Calculations on a Si dangling bond (backed by two Si and one O) near the interface of HfO2/SiO2 on Si(001) (0.6 Å into the Si from interface 1, the upper (001) face of Si against SiO2) with HISS (remark: one site in one model; the same calculation in HSE06 failed its lab check) yield a Fermi energy relative to the Si VBM at which charge states +1 and 0 are equally stable of 0.50 eV.
Calculations on a regular Si-Si bond with added H near the interface of SiO2 on Si(001) (0.2 Å into the a-SiO<sub>2</sub> from interface 2) with TASK (remark: one site in one model; the passivant doesn't stay bonded at the defect; the defect moves or rebonds away from this site; the same calculation in HSE06 missed its lab check) yield a Fermi energy relative to the Si VBM at which charge states +1 and -1 are equally stable of 0.56 eV.
Calculations on an N vacancy near the interface of Si4O5N2 on Si(001) (1.9 Å into the amorphous Si4O5N2 from interface 2, at a site bonded to 3 Si) with HSE06 (remark: one site in one model; one charge is only metastable; the defect moves or rebonds away from this site; a lower state of another sort isn't counted; this method missed its lab check) yield a Fermi energy relative to the Si VBM at which charge states +1 and 0 are equally stable of 1.81 eV, an E<sub>C</sub> − E<sub>t</sub> (+1/0, Si) of -0.68 eV, a thermodynamic transition level ε(+1/0) relative to the valence band maximum of amorphous Si<sub>4</sub>O<sub>5</sub>N<sub>2</sub> of 4.08 eV and a trap level (+1/0) below E<sub>C</sub> of a-Si<sub>4</sub>O<sub>5</sub>N<sub>2</sub> of 1.92 eV.